Formula	Symmetry	Case	Method	Ead of O using RPBE [eV]
ZrCoSn	P-62m	(11-21) facet	RPBE	-2.006